crystal  symmetry  case  theory  remark  result
a free-standing (111) film of 3 cation layers cut from polar orthorhombic (Pca21) ZrO2  -  polar axis c, with 4 × (O replaced by 2 F) on each face per 46 Å² cell  LDA on r²SCAN+rVV10 geometries  not checked against measurements  energy of the crystal that it was cut from relative to the bulk monoclinic (P21/c) phase 40.1 meV per cation
α-cristobalite SiO2 cut along the (101) plane and hydroxylated to 4.9 Q³ Si–OH groups per nm²  -  etch step (*O)2Si(OH)2 + HCOOH(g) → (*O)Si(OCHO)(OH)2 + *OH (HCOOH breaking the Si-O back bond; once the site has reacted with 1 H2O), in-plane cell area of 1.63 nm²  r²SCAN+rVV10  so low a frequency is only rough  lower bound on the transition state's imaginary frequency 94 cm-1
ZnO  P63mc, #186  Sc replacing Zn at the I1 fault, (0001) plane,, q = +1  PBEsol on r²SCAN geometries  not checked against measurements  segregation energy (on the site nearest the fault plane, negative if bound, from the side of the polar fault on which the guest's energy is lower) 0.022 eV; segregation energy (on the lowest site near the fault, negative if bound, from the side of the polar fault on which the guest's energy is lower) 0.006 eV
Ge(001) surface with a 2×1 surface unit cell and Cl termination  -  neutral In atom on Ge's site, surface supercell of 1.28 nm²  r²SCAN+rVV10  -  mean length of the In atom's bonds to the host (in the sixth atomic layer) 2.56 Å; mean length of the In atom's bonds to the host (in the ninth atomic layer) 2.56 Å; mean length of the In atom's bonds to the host (in the top atomic layer, without that site's Cl) 2.61 Å
gas-phase ligand exchange MoH2Cp2 + SiH2Cl2 → MoHCp2Cl + SiH3Cl  -  -  ωB97X-D3(BJ)  -  reaction entropy at 298 K and 1 bar -2.0 J/(mol K); zero-point contribution to the reaction enthalpy 0.5 kJ/mol
hydrolysis of the V–O bond in the V2O5 cluster model VO(OH)2-OVO(OH)2 by H2O in aqueous solution  -  hydrolysis in pure H₂O, 3 explicit waters in addition to the reactants  ωB97M-V/C-PCM//B3LYP-D4  this method missed its lab check; the change with temperature is unreliable; the metal has fewer neighbors than in many solids, so may react far more easily than its film; the metal may hold too few waters; ωB97M-V's barriers on metals are below measured ones; forms with a further bridge, which can be much lower, were left out  log10 of the Eyring rate per bond in s⁻¹ (80 °C, in pure water) -2.0; log10 of the Eyring rate per bond in s⁻¹ (160 °C, in pure water) -1.3
isolated neutral S–Rh atom pair  -  μ < 0 if Rh is δ−, lowest-energy electronic solution found  scalar-relativistic r²SCAN  -  dipole moment (0.25 Å apart) -1.10 D; dipole moment (0.3 Å apart) -1.27 D; dipole moment (0.35 Å apart) -1.67 D; dipole moment (0.4 Å apart) -1.67 D; dipole moment (0.45 Å apart) -1.53 D; dipole moment (0.5 Å apart) 0.64 D
bare Mo(110) surface  -  C atom (bonded to 2 H, C and I) of intact adsorbed EtI, surface concentration Γ = 0.89 nm⁻²  PBEsol ΔSCF on r²SCAN+rVV10 geometries  its lab check passed, but had no case like this; at best metastable, as a reacted form is lower  core-level C 1s binding energy (from the Fermi level, calibrated to one measured line) 283.87 eV
pristine Si(100) in the p(2×2) asymmetric-dimer structure  -  band of the symmetric C-H stretch of CH3 bonded to N (the lower in wavenumber of 2 such; 3 modes per cell) at the reacting site after the step Hf(NEtMe)4 → Hf(NEtMe)3* + NEtMe*, simulation cell of 1.2 nm²  GGA-PBEsol  not checked against measurements; the product may have lower forms  infrared intensity (per cell, field normal to the surface) 41 km/mol
bond scission of adsorbed SiH3Br that gives SiH3* and Br* on tungsten (110)  -  -  optB88-vdW//rev-vdW-DF2  not checked against measurements  reaction energy (each species adsorbed separately) -1.03 eV
the gas-phase dissociative electron attachment e⁻ + RhF2(NH2) → RhF2⁻ + NH2  -  -  ωB97M-V//ωB97X-D3(BJ)  not checked against measurements; a ground state's spin is unsure  thermochemical threshold energy at 0 K -0.72 eV
amorphous 3:1:1 indium-gallium-zinc oxide  -  In atom (neighbours O at 2.07, 2.12 and 2.15 Å; nearest metal Ga at 3.15 Å; 1.52 Å from the defect) with the most spin in its sphere at an O vacancy (charge +1; the missing O was bonded to 2 In and 1 Zn; nearest metals In at 1.5 Å, In at 2.5 Å, Zn at 2.7 Å, Ga at 3.2 Å and In at 3.5 Å)  r²SCAN  not checked against measurements; a learned potential made the glass; this method's Ga and In couplings were 30 to 70% too small in two measured radicals; the isotropic part lacks core polarization; this form is never the stable one in HSE06  isotropic ¹¹⁵In hyperfine coupling 6395 MHz; principal ¹¹⁵In hyperfine value (smallest in size) 6293 MHz; principal ¹¹⁵In hyperfine value (middle in size) 6298 MHz; principal ¹¹⁵In hyperfine value (largest in size) 6595 MHz
the gas-phase reaction ZrCl2 → ZrCl + Cl  -  -  ωB97M(2)//PBE0-D3(BJ)  not checked against measurements; a ground state's spin is unsure; spin-orbit coupling is treated only roughly  bond dissociation enthalpy at 298 K 526.7 kJ/mol
Ge–Si bond cleavage in GeH2(SiH3)-SiH3 (a cluster model of SiGe) by aqueous F⁻ in the presence of NH4⁺  -  direct reaction with 1 M pre-associated etchant without forming an adduct, 3 extra explicit solvent waters  ωB97M-V/SMD//B3LYP-D4  this method missed its lab check  Gibbs energy of the reactant complex relative to the separated reactants (25 °C) 30.5 kJ/mol; Gibbs energy of the first transition state relative to the separated reactants (Ge-F forms, Ge-O forms and Ge-Si breaks, 25 °C) 168.3 kJ/mol; Gibbs energy of the intermediate relative to the separated reactants (with the bond broken and a new group on the center, 25 °C) 166.2 kJ/mol; Gibbs energy of the second transition state relative to the separated reactants (H transfer, 25 °C) 168.8 kJ/mol; Gibbs energy of the product complex relative to the separated reactants (25 °C) 54.0 kJ/mol
amorphous Al2O3 with 7.2 F per nm²  -  O atom (bonded to C) of intact adsorbed CO, coverage 0.90 per nm²  PBEsol ΔSCF on r²SCAN+rVV10 geometries  not checked against measurements; one small patch, and a learned potential made the glass; the surface is metastable, as it has a lower form; less sure, as electrons probably drifted into a level that the hole pulls down  core-level O 1s binding-energy shift (relative to O bonded to C in gaseous CO) -0.16 eV
the reaction CH3OH* → CH3* + OH* on Rh(111) precovered with 1.9 acac per nm²  -  1.57 nm² cell, acac: acetylacetonate  r²SCAN+rVV10//rev-vdW-DF2  the same calculation in rev-vdW-DF2 missed its lab check on clean surfaces' barriers; the slab's lower magnetic state isn't used  activation barrier from the adsorbed reactant 1.93 eV; reverse activation barrier from the separately adsorbed products 2.06 eV; energy of the transition state relative to the gas-phase reactant 0.79 eV